V-Mo-Ru compound VMoRu (P4/nmm); r2SCAN; states at the Fermi level per eV per atom of its element (V 3d): 0.64; states at the Fermi level per eV per atom of its element (Mo 4d): 0.32; states at the Fermi level per eV per atom of its element (Ru 4d): 0.77
Y-Cu-Zn-Al compound Y2Cu3ZnAl4 (P-4m2); r2SCAN; states at the Fermi level per eV per atom of its element (Y 4d): 0.90; states at the Fermi level per eV per atom of its element (Cu 3d): 0.11; states at the Fermi level per eV per atom of its element (Zn 3d): 0.015; states at the Fermi level per eV per atom of its element (Al 3p): 0.38
Hf2GaC (R3m); r2SCAN; states at the Fermi level per eV per atom of its element (Hf 5d): 0.32; states at the Fermi level per eV per atom of its element (Ga 4s): 0.026; states at the Fermi level per eV per atom of its element (Ga 4p): 0.14; states at the Fermi level per eV per atom of its element (C 2p): 0.033
Ce-Cu-Cd compound Ce2Cu2Cd (C2/m); r2SCAN; states at the Fermi level per eV per atom of its element (Ce 5d): 1.12; states at the Fermi level per eV per atom of its element (Ce 4f): 0.64; states at the Fermi level per eV per atom of its element (Cu 3d): 0.058; states at the Fermi level per eV per atom of its element (Cd 4d): 0.012
titanium nitride Ti4N (Pm-3m); r2SCAN; states at the Fermi level per eV per atom of its element (Ti 3d): 0.62; states at the Fermi level per eV per atom of its element (N 2p): 0.020
palladium rhodium telluride Pd2RhTe4 (C2/m); r2SCAN; states at the Fermi level per eV per atom of its element (Pd 4d): 0.37; states at the Fermi level per eV per atom of its element (Rh 4d): 0.43; states at the Fermi level per eV per atom of its element (Te 5s): 0.046; states at the Fermi level per eV per atom of its element (Te 5p): 0.49
Mg-Ir-Al compound MgIr5Al4 (P4/mmm); r2SCAN; states at the Fermi level per eV per atom of its element (Ir 5d): 0.14; states at the Fermi level per eV per atom of its element (Al 3p): 0.061
Pd-Ta-Ga compound Pd2TaGa (P4/mmm); r2SCAN; states at the Fermi level per eV per atom of its element (Pd 4d): 0.31; states at the Fermi level per eV per atom of its element (Ta 5d): 1.00; states at the Fermi level per eV per atom of its element (Ga 4s): 0.073; states at the Fermi level per eV per atom of its element (Ga 4p): 0.33
thallium manganese scandium telluride Tl3Mn2ScTe6 (C2/m); r2SCAN+rVV10; states at the Fermi level per eV per atom of its element (Tl 6s): 0.10; states at the Fermi level per eV per atom of its element (Tl 6p): 0.10; states at the Fermi level per eV per atom of its element (Mn 3d): 0.28; states at the Fermi level per eV per atom of its element (Sc 3d): 0.20; states at the Fermi level per eV per atom of its element (Te 5s): 0.012; states at the Fermi level per eV per atom of its element (Te 5p): 0.52
BaPb2Sb2 (R-3m); r2SCAN+rVV10; states at the Fermi level per eV per atom of its element (Ba 5d): 0.001; states at the Fermi level per eV per atom of its element (Pb 6s): 0.003; states at the Fermi level per eV per atom of its element (Pb 6p): 0.006; states at the Fermi level per eV per atom of its element (Sb 5s): 0.001; states at the Fermi level per eV per atom of its element (Sb 5p): 0.012
Mg-Zr-Rh compound MgZrRh2 (P4/mmm); r2SCAN; states at the Fermi level per eV per atom of its element (Zr 4d): 0.26; states at the Fermi level per eV per atom of its element (Rh 4d): 0.30
ordered BaPdGa0.5Al0.5 (Ibam); r2SCAN+rVV10; states at the Fermi level per eV per atom of its element (Ba 5d): 0.78; states at the Fermi level per eV per atom of its element (Pd 4d): 0.23; states at the Fermi level per eV per atom of its element (Ga 4s): 0.074; states at the Fermi level per eV per atom of its element (Ga 4p): 0.59; states at the Fermi level per eV per atom of its element (Al 3p): 0.53
chromium cobalt phosphide CrCoP (Pnma); r2SCAN; states at the Fermi level per eV per atom of its element (Cr 3d): 0.65; states at the Fermi level per eV per atom of its element (Co 3d): 0.61; states at the Fermi level per eV per atom of its element (P 3p): 0.14
La-Co-Al compound La2Co2Al (Cmmm); r2SCAN; states at the Fermi level per eV per atom of its element (La 5d): 0.43; states at the Fermi level per eV per atom of its element (La 4f): 0.079; states at the Fermi level per eV per atom of its element (Co 3d): 0.31; states at the Fermi level per eV per atom of its element (Al 3p): 0.52
La-Pd-Au compound La2PdAu (P2_1/m); r2SCAN; states at the Fermi level per eV per atom of its element (La 5d): 1.21; states at the Fermi level per eV per atom of its element (La 4f): 0.12; states at the Fermi level per eV per atom of its element (Pd 4d): 0.11; states at the Fermi level per eV per atom of its element (Au 5d): 0.054
lanthanum scandium cobalt boride LaScCo4B4 (P4/mmm); r2SCAN; states at the Fermi level per eV per atom of its element (La 5d): 0.46; states at the Fermi level per eV per atom of its element (La 4f): 0.075; states at the Fermi level per eV per atom of its element (Sc 3d): 0.27; states at the Fermi level per eV per atom of its element (Co 3d): 0.35; states at the Fermi level per eV per atom of its element (B 2p): 0.15
calcium nickel germanide Ca2NiGe2 (C2/m); r2SCAN; states at the Fermi level per eV per atom of its element (Ca 3d): 0.27; states at the Fermi level per eV per atom of its element (Ni 3d): 0.62; states at the Fermi level per eV per atom of its element (Ge 4s): 0.021; states at the Fermi level per eV per atom of its element (Ge 4p): 0.42
Ba-Pt-Ag compound Ba6Pt2Ag (R3); r2SCAN; states at the Fermi level per eV per atom of its element (Ba 5d): 0.84; states at the Fermi level per eV per atom of its element (Pt 5d): 0.071; states at the Fermi level per eV per atom of its element (Ag 4d): 0.016
zirconium iron phosphide Zr2FeP (Amm2); r2SCAN; states at the Fermi level per eV per atom of its element (Zr 4d): 0.67; states at the Fermi level per eV per atom of its element (Fe 3d): 0.73; states at the Fermi level per eV per atom of its element (P 3p): 0.071
La6BiP2Se3 (C2/m); r2SCAN+rVV10; states at the Fermi level per eV per atom of its element (La 5d): 0.58; states at the Fermi level per eV per atom of its element (La 4f): 0.095; states at the Fermi level per eV per atom of its element (Bi 6s): 0.002; states at the Fermi level per eV per atom of its element (Bi 6p): 0.12; states at the Fermi level per eV per atom of its element (P 3p): 0.047; states at the Fermi level per eV per atom of its element (Se 4p): 0.056
Th-Cu-Au compound ThCu4Au (F-43m); r2SCAN; states at the Fermi level per eV per atom of its element (Th 6d): 0.72; states at the Fermi level per eV per atom of its element (Th 5f): 0.35; states at the Fermi level per eV per atom of its element (Cu 3d): 0.13; states at the Fermi level per eV per atom of its element (Au 5d): 0.049
Mo-Mn compound Mo5Mn (Cmmm); r2SCAN; states at the Fermi level per eV per atom of its element (Mo 4d): 0.52; states at the Fermi level per eV per atom of its element (Mn 3d): 0.47
yttrium magnesium telluride Y6Mg23Te (Fm-3m); r2SCAN; states at the Fermi level per eV per atom of its element (Y 4d): 1.37; states at the Fermi level per eV per atom of its element (Te 5s): 0.016; states at the Fermi level per eV per atom of its element (Te 5p): 0.046
Zr-Ru-In compound Zr4Ru5In (P4/mmm); r2SCAN; states at the Fermi level per eV per atom of its element (Zr 4d): 0.15; states at the Fermi level per eV per atom of its element (Ru 4d): 0.19; states at the Fermi level per eV per atom of its element (In 5s): 0.005; states at the Fermi level per eV per atom of its element (In 5p): 0.16